DFT results

Q: What does EAM (force field) give for Cu₃Ti [Pmmn, No. 59] (uniaxially strained by -3% along [010])?
A: The lowest ω_opt(Γ) (< 0 if imaginary) is 72.26 cm⁻¹.

Q: What does PBEsol give for TiSi₃O₈ [C2/m, No. 12]?
A: The θD from the mean sound velocity is 1033 K.

Q: What does r2SCAN give for ScIn2Ga2N5 [R3m]?
A: The V/N is 14 Å3/atom.

Q: What does PET-OMat-S (machine-learned potential) give for Sc2ZrTe4 [Cmmm]?
A: The V/N is 28 Å3/atom.